{"formula": "Au₃Cu₄", "sg": "No. 139", "xc": "r²SCAN", "Cu 3d electron count per atom (filled states)": 9.8, "band center ε_3d − E_F of occupied Cu states [eV]": -2.69, "Au 5d electron count per atom (filled states)": 9.8, "band center ε_5d − E_F of occupied Au states [eV]": -4.65}
{"formula": "Br₂Cl₄Tl₂V", "sg": "No. 71", "xc": "r2SCAN+U+rVV10", "V-site μ_spin magnitude (incl. SOC) [μ_B]": 0.99}
{"formula": "Sc2MnFeGe2", "sg": "Ibam", "xc": "r²SCAN", "volume dependence of the magnetic moment, ∂ln m/∂ln V": 0.68, "bulk modulus under hydrostatic loading [GPa]": 96.0}
{"formula": "CrO₆RbU", "sg": "No. 14", "xc": "HSE06", "calculated min. direct gap [eV]": 3.51, "bandgap calculated with spin–orbit coupling (SOC) [eV]": 3.34}